When a (001)-oriented Co2Pd3Ni4 surface in C2/m (16.5 Å slab) is calculated with GGA-PBEsol, the total magnetic moment per atom is 0.8 μB per atom.